DFT results

Within DFT-PBE, the (010) surface of orthorhombic AlIn2Sc2N5 (Imm2) (6.8-Å-thick slab) is found to have a calculated smallest direct gap of 1.169 eV. Within DFT-PBE, orthorhombic RbK2CsN2O16Br2 (C222) is found to have a mean distance from Rb to its 12 nearest neighbours of 3.211 Å.